[r2SCAN] O-substituted N dangling bond with two Si back-bonds near the Si3N4/polar Al0.25Ga0.75N interfaces, 1.8 Å from the N-face Al0.25Ga0.75N (000-1) interface (interface 2) into the amorphous Si3N4 (remark: one site in one model; shallow levels aren't counted): thermodynamically stable charge state for all Fermi levels in the Al0.25Ga0.75N gap = 0.00 e
[r2SCAN] an O vacancy with added 2 F near the interface of SiO2 on the polar faces of Al0.25Ga0.75N, 1.0 Å into the amorphous SiO2 from interface 1, the metal face, (0001), of Al0.25Ga0.75N against SiO2 (remark: one site in one model; shallow levels aren't counted): thermodynamically stable charge state for all Fermi levels in the Al0.25Ga0.75N gap = 0.00 e